First-principles data

MgGa2SiN4 (I-42m) (temperature: 300) was studied in HSE06, where its lattice thermal conductivity in its best direction at 300 K by the Boltzmann equation in HSE06 equals 90.19 W/(m K), its mean lattice thermal conductivity with one isotope of each element at 300 K by the Boltzmann equation in HSE06 equals 93.45 W/(m K), its share of the heat-carrying phonons' scattering that is by four-phonon collisions at 300 K by the Boltzmann equation in HSE06 equals 1.9 %, its free path beyond which half of the heat is carried at 300 K by the Boltzmann equation in HSE06 equals 284.6 nm, its lattice thermal conductivity along a at 300 K by the Boltzmann equation in HSE06 equals 90.19 W/(m K) and its lattice thermal conductivity along b at 300 K by the Boltzmann equation in HSE06 equals 90.19 W/(m K).
Ba4YBi2TaO12 (P2/m) (gap: G0W0) was studied in derived from the Bethe-Salpeter equation (on r2SCAN's bands, from G0W0's gap), with any spin-orbit correction, where its photon energy of the first bright exciton, with its try's spin-orbit shift equals 2.45 eV.